Q: What does r²SCAN-D4//ωB97X-D3(BJ) give for the splitting of SbF(g) into atomic antimony and atomic fluorine (remark: not checked against measurements)?
A: The bond strength (BDE, 0 K) is 4.21 eV.

Task: estimate the ωB97M-V//ωB97X-D3(BJ) result for the gas-phase dissociation Rh(MeCp)(C2H4)2 → Rh(C2H4)2 + MeCp (remark: not checked against measurements).
Answer: bond strength (BDE, 0 K) 3.32 eV

Task: estimate the PBE0-D3(BJ)//ωB97X-D3(BJ) result for the gas-phase dissociation TaMeCl3 → TaCl3 + CH3 (remark: not checked against measurements; a ground state's spin is unsure).
Answer: bond strength (BDE, 0 K) 2.87 eV

Task: estimate the r²SCAN-D4//ωB97X-D3(BJ) result for F atom loss from gaseous HfF2(NH3) to form HfF(NH3) (remark: not checked against measurements; the spin-orbit correction may lower a closed shell slightly too much).
Answer: bond strength (BDE, 0 K) 6.84 eV

Task: estimate the ωB97M-V//ωB97X-D3(BJ) result for the gas-phase dissociation EtOH → CH2CH2OH + H (parent molecule: ethanol) (remark: not checked against measurements).
Answer: bond strength (BDE, 0 K) 4.31 eV

Task: estimate the PBE0-D3(BJ)//ωB97X-D3(BJ) result for the gas-phase dissociation Zn(SiCl3)Cl → ZnCl + SiCl3 (remark: not checked against measurements).
Answer: bond strength (BDE, 0 K) 2.95 eV

Task: estimate the B2GP-PLYP-D3(BJ)//ωB97X-D3(BJ) result for gas-phase Mo(CO)3(PH3) fragmentation yielding Mo(CO)3 and PH3 (remark: not checked against measurements).
Answer: bond strength (BDE, 0 K) 1.43 eV

Task: estimate the ωB97M-V//ωB97X-D3(BJ) result for I atom loss from gaseous SbI3 to form SbI2 (remark: not checked against measurements).
Answer: bond strength (BDE, 0 K) 1.92 eV

Q: What does PBE0-D3(BJ)//ωB97X-D3(BJ) give for the gas-phase dissociation Cr(PF3) → Cr + PF3 (remark: not checked against measurements)?
A: The bond strength (BDE, 0 K) is 0.11 eV.

Task: estimate the B2GP-PLYP-D3(BJ)//ωB97X-D3(BJ) result for the gas-phase dissociation acnac → CH3C(O)CHC(CH3)N + CH3 (parent molecule: the neutral radical of the 4-methylamino-3-penten-2-onato ligand) (remark: not checked against measurements; spin-contaminated).
Answer: bond strength (BDE, 0 K) 2.98 eV

Task: estimate the CCSD(T)//ωB97X-D3(BJ) result for the gas-phase dissociation BMe2(OEt) → BMe(OEt) + CH3 (remark: not checked against measurements).
Answer: bond strength (BDE, 0 K) 4.35 eV

Q: What does CCSD(T)//ωB97X-D3(BJ) give for the gas-phase dissociation ZnEt(NCO) → Zn(NCO) + C2H5 (remark: not checked against measurements)?
A: The bond strength (BDE, 0 K) is 3.20 eV.

Q: What does r²SCAN-D4//ωB97X-D3(BJ) give for F atom loss from gaseous OsF2 to form OsF (remark: not checked against measurements; includes a large, rough spin-orbit shift)?
A: The bond strength (BDE, 0 K) is 5.25 eV.

Q: What does r²SCAN-D4//ωB97X-D3(BJ) give for the gas-phase dissociation Ti(CF3)(OMe)3 → Ti(CF3)(OMe)2 + OCH3 (remark: not checked against measurements)?
A: The bond strength (BDE, 0 K) is 4.20 eV.

Q: What does PBE0-D3(BJ)//ωB97X-D3(BJ) give for Cl atom loss from gaseous CoOCl to form CoO (remark: not checked against measurements)?
A: The bond strength (BDE, 0 K) is 4.13 eV.

Task: estimate the CCSD(T)//ωB97X-D3(BJ) result for O atom loss from gaseous ClOF to form ClF (remark: not checked against measurements).
Answer: bond strength (BDE, 0 K) 1.62 eV

Q: What does PBE0-D3(BJ)//ωB97X-D3(BJ) give for the gas-phase dissociation Al(nBu)Cl2 → Al(nBu)Cl + Cl (remark: not checked against measurements)?
A: The bond strength (BDE, 0 K) is 5.00 eV.

Task: estimate the ωB97M-V//ωB97X-D3(BJ) result for the gas-phase dissociation SiH2(NH2) → SiH2 + NH2 (remark: not checked against measurements).
Answer: bond strength (BDE, 0 K) 3.35 eV

Q: What does ωB97M-V//ωB97X-D3(BJ) give for the gas-phase dissociation Ge(SMe)4 → Ge(SMe)3 + SMe (remark: not checked against measurements)?
A: The bond strength (BDE, 0 K) is 3.10 eV.

Task: estimate the ωB97M-V//ωB97X-D3(BJ) result for the gas-phase dissociation Ge(NMe2)3 → Ge(NMe2)2 + NMe2 (remark: not checked against measurements).
Answer: bond strength (BDE, 0 K) 0.99 eV

Q: What does B2GP-PLYP-D3(BJ)//ωB97X-D3(BJ) give for the gas-phase dissociation HfI(NMe2) → Hf(NMe2) + I (remark: not checked against measurements; includes a large, rough spin-orbit shift)?
A: The bond strength (BDE, 0 K) is 3.84 eV.

Task: estimate the B2GP-PLYP-D3(BJ)//ωB97X-D3(BJ) result for Br atom loss from gaseous AsOBr2 to form AsOBr (remark: not checked against measurements).
Answer: bond strength (BDE, 0 K) 0.65 eV

Task: estimate the ωB97M-V//ωB97X-D3(BJ) result for gas-phase GeCl2(NH2) fragmentation yielding GeCl2 and NH2 (remark: not checked against measurements).
Answer: bond strength (BDE, 0 K) 1.57 eV

Q: What does ωB97M-V//ωB97X-D3(BJ) give for the gas-phase dissociation InH2Ph → InHPh + H (remark: not checked against measurements)?
A: The bond strength (BDE, 0 K) is 3.09 eV.

Task: estimate the B2GP-PLYP-D3(BJ)//ωB97X-D3(BJ) result for the gas-phase dissociation Ti(SiH3)(OMe)3 → Ti(SiH3)(OMe)2 + OCH3 (remark: not checked against measurements).
Answer: bond strength (BDE, 0 K) 4.55 eV

Q: What does r²SCAN-D4//ωB97X-D3(BJ) give for the gas-phase dissociation PClBr2 → PClBr + Br (remark: not checked against measurements)?
A: The bond strength (BDE, 0 K) is 2.60 eV.

Task: estimate the B2GP-PLYP-D3(BJ)//ωB97X-D3(BJ) result for the gas-phase dissociation Ni(MeCp)(allyl) → Ni(allyl) + MeCp (remark: not checked against measurements).
Answer: bond strength (BDE, 0 K) 4.31 eV

Q: What does r²SCAN-D4//ωB97X-D3(BJ) give for the gas-phase dissociation AlMe(OEt) → Al(OEt) + CH3 (remark: not checked against measurements)?
A: The bond strength (BDE, 0 K) is 1.48 eV.

Q: What does r²SCAN-D4//ωB97X-D3(BJ) give for the splitting of CrH(g) into atomic chromium and atomic hydrogen (remark: not checked against measurements)?
A: The bond strength (BDE, 0 K) is 2.15 eV.

Task: estimate the PBE0-D3(BJ)//ωB97X-D3(BJ) result for gas-phase YCl3(OH2) fragmentation yielding YCl3 and H2O (remark: not checked against measurements).
Answer: bond strength (BDE, 0 K) 1.15 eV

Q: What does PBE0-D3(BJ)//ωB97X-D3(BJ) give for the gas-phase dissociation SF5Cl → SF4Cl + F (remark: not checked against measurements)?
A: The bond strength (BDE, 0 K) is 3.73 eV.

Q: What does ωB97M-V//ωB97X-D3(BJ) give for gas-phase BF3(NH3) fragmentation yielding BF3 and NH3 (remark: not checked against measurements)?
A: The bond strength (BDE, 0 K) is 0.83 eV.